formula & system & method & remark & result \\
\hline
gas-phase reaction SiH → Si + H & - & r2SCAN-D4//PBE0-D3(BJ) & - & bond dissociation enthalpy at 298 K 294.3 kJ/mol \\
gas-phase unimolecular decomposition of the TaCl$_3$ cation to TaCl$_2$ + Cl⁺ & - & ωB97M-V//ωB97X-D3(BJ) & not checked against measurements; a ground state's spin is unsure & dissociation energy at 0 K 10.26 eV \\
6-atom Cu nucleus on F-covered α-Al$_2$O$_3$(0001) with an areal density of 15.3 bridging F atoms per nm² & adsorption only, no surface reaction & HSE06+D3(BJ)//r2SCAN+rVV10 & the same calculation in r2SCAN+rVV10 missed its lab check & energy of the heaped or upright form less the flat-lying form 0.29 eV \\
yttrium-doped HfO$_2$, monoclinic P21/c polymorph, 6.25% cation-site substitution, 1.56% of O sites vacant as compensation & no applied stress, one SQS realization with cell contents Hf$_{30}$Y$_2$O$_{63}$ & r2SCAN+rVV10 & - & mean Bader charge of Y 2.23 e; mean Bader charge of Hf 2.72 e; mean Bader charge of O -1.37 e \\
a-HfO$_2$ slab with 6.7 surface OH per nm² & reaction O-[C3H9Si]* + MoCl5 → O-MoCl4* + [C3H9Si]Cl at a full inhibitor layer of (dimethylamino)trimethylsilane (bound by SiMe3(NMe2) + H* → SiC3H9* + C2H7N; 2.5 per nm²), less one molecule per cell,, 1.19 nm² supercell, gas pressure 10 Pa & transition-state theory on HSE06-D3(BJ)//r2SCAN+rVV10 & not checked against measurements; one patch of a glass that a learned potential made; other bonds change too; with estimated vibrations & log10 of the net rate per site in s⁻¹, ignoring competing reactions (250 °C) -11.3; log10 of the net rate per site in s⁻¹, ignoring competing reactions (400 °C) -5.9; log10 of the net rate per site in s⁻¹, ignoring competing reactions (550 °C) -2.5 \\
the gas-phase reaction Zr(NMe2)3(NEtMe) → Zr(NMe2)3 + NEtMe & - & ωB97M(2)//PBE0-D3(BJ) & not checked against measurements & bond dissociation enthalpy at 298 K 373.4 kJ/mol \\
gaseous SiH2(OEt)2 & name: diethoxysilane & binary-encounter-Bethe (BEB) theory on Hartree-Fock orbitals with an ωB97M-V threshold & not checked against measurements & electron-impact ionization rate coefficient (Maxwellian electrons, kT = 2 eV) 1.8e-16 m³/s; electron-impact ionization rate coefficient (Maxwellian electrons, kT = 3 eV) 1.9e-15 m³/s; electron-impact ionization rate coefficient (Maxwellian electrons, kT = 5 eV) 1.6e-14 m³/s; electron-impact ionization rate coefficient (Maxwellian electrons, kT = 10 eV) 9.7e-14 m³/s \\
InGaZnO$_4$ in a low-density amorphous state at 4.75 g/cm³ & O atom (bonded to 1 In, 1 Ga and 2 Zn; 3.30 Å from the defect) at interstitial H (charge -1; as H on metal; nearest metals Ga at 1.7 Å, Zn at 1.7 Å, Zn at 3.4 Å, In at 3.6 Å and Zn at 3.6 Å) & LAK on r2SCAN geometries & such values missed their lab check; a learned potential made the glass; usually not the lowest form at this charge; the sign means little, as η is near 1 & quadrupole coupling C_Q of ¹⁷O 3.06 MHz \\
the reaction RuH2(PF3)3* → RuH(PF3)3* + H* on Ru/Si-terminated CsCl-type RuSi(110) & - & harmonic transition-state theory on rev-vdW-DF2 & this method missed its lab check on barriers & log10 of the forward rate constant in s⁻¹ (200 °C) 9.7; log10 of the forward rate constant in s⁻¹ (300 °C) 10.3; log10 of the forward rate constant in s⁻¹ (400 °C) 10.8; log10 of the backward rate constant in s⁻¹ (300 °C, per site at unit coverages) 7.5 \\
gas-phase dissociation Cu(OH)(dmap) → Cu(dmap) + OH & dmap: 1-dimethylamino-2-propoxo & r2SCAN-D4//ωB97X-D3(BJ) & not checked against measurements & bond dissociation energy at 0 K 3.64 eV \\
gaseous SiF2 & name: silicon difluoride & CCSD(T)//ωB97X-D3(BJ) & - & vertical ionization energy 11.21 eV; adiabatic ionization energy 10.77 eV; adiabatic electron affinity 0.25 eV \\
Cu bulk self-diffusion & - & DFT-PBEsol & the same calculation in r2SCAN missed its lab check & migration barrier of the Cu vacancy 0.81 eV; migration barrier of the Cu self-interstitial 0.14 eV \\
antipolar orthorhombic (Pbca) ZrO$_2$ with Nb on 12.5% of the cation sites and charge-compensating vacancies on 3.12% of the cation sites & no applied stress, one SQS realization with cell contents Zr$_{27}$Nb$_4$O$_{64}$ & HSE06 on r2SCAN+rVV10 geometries & not checked against measurements & computed band gap (counting any defect levels) 4.46 eV \\
the reaction SiI3CH2CHCH2* → CH2CHCH2* + SiI3* on Si-terminated MnP-type RhSi(011) (axes b < a < c) & - & rev-vdW-DF2 & this method missed its lab check; a reactant or product has no intact minimum & activation barrier from the adsorbed reactant 0.88 eV; energy of the transition state relative to the gas-phase reactant -0.61 eV \\
A-La$_2$O$_3$ & V$_\text{O}$, O sublattice position coordinated by 6 La atoms, mean separation 2.73 Å, total spin magnetization 0 μB (charge state +2), 1 μB (charge state +1), metastable state of the +2 defect & DD-r2SCAN & such values missed their lab check & vertical emission energy if radiative (electron capture at charge +2) 1.50 eV; vertical photoionization energy (electron release from charge +1) 3.44 eV \\
reactant-side complex (HfI$_4$ + Si(NH$_2$)$_4$ → Hf(NH$_2$)I$_3$ + SiI(NH$_2$)$_3$, gas phase) & singlet; second reactant: a molecular model of an amino group; surface modeled: silicon nitride & PW6B95-D3(BJ)//ωB97X-D3(BJ) & not checked against measurements & enthalpy at 298 K relative to the separated reactants -166.1 kJ/mol \\